First-principles data

formula  space group  case  theory  remark  result
YZnAsO  P4/nmm  -  r2SCAN+rVV10  -  electrons' distance to the next band at their edge 0.02 eV; holes' least distance to the next band, among the states near their edge 0.00 eV; hole mass in the lightest direction 0.29 mₑ; hole mass in the heaviest direction 1.74 mₑ; distance from the holes' edge to the other spin's 0.00 eV; holes' distance to the next band at their edge 0.62 eV
CaNi3ZnAl  P2/m  -  DFT (r2SCAN)  -  formation energy -0.34 eV per atom
ThSc₂Fe₉  #166  -  DFT (r2SCAN)  -  formation energy -0.08 eV per atom
clinopyroxene NaMnGe₂O₆  -  (221̄)-oriented surface  r2SCAN+U  -  surface energy 1.01 J/m²
PrMnSi  #129  (001)-oriented surface  DFT (r2SCAN)  -  surface energy 0.74 J/m²
fluorite-type PtGa₂  -  -  DFT (r2SCAN)  -  bulk modulus 135 GPa
GaS₂  #2  -  r2SCAN+rVV10  -  calculated band gap 1.40 eV
Sr3Ga2O6  I4/mmm  -  G0W0@r2SCAN (with r2SCAN's spin-orbit coupling added)  -  calculated least direct gap by G0W0 with spin-orbit coupling 4.19 eV; calculated excess of the least direct gap over the band gap by G0W0 with spin-orbit coupling 0.72 eV
Ca₃NiTi₈F₄₀  #8  -  PBE0  -  density 2.66 g/cm³; energy above competing phases 36 meV/atom
β-SiB₃  -  interstitial S atom  the study of a defect (r2SCAN, against HSE06's band edges)  -  defect's formation energy in mid-gap, under the growth that favours it 3.20 eV; interstitial's formation energy in mid-gap, from its element 1.36 eV
V₅Ru  #65  -  DFT (r2SCAN)  the magnetic order is undecided  largest atomic moment 0.42 μB; magnetisation 0.04 T; size of the spin polarisation at Fermi level 18 %; lead of parallel spins over the best other order 2 meV per magnetic atom
BaPd2Zn2  I4/mmm  (103) surface  RPBE  on (103), next to Ba and Pd  barrier to splitting adsorbed O2 in RPBE 0.095 eV; energy of O2's fragments side by side in RPBE -4.32 eV